Simulation summary

Crystal & Space group & System & Functional & Distance from Ir to its farthest first-shell neighbor [Å] & Lattice strain Δd/d$_0$ of the (010) planes [%] \\
\hline
HfIrCu & Cmcm & -0.8% biaxial strain in the (010) plane & r²SCAN & 3.101 & 0.931 \\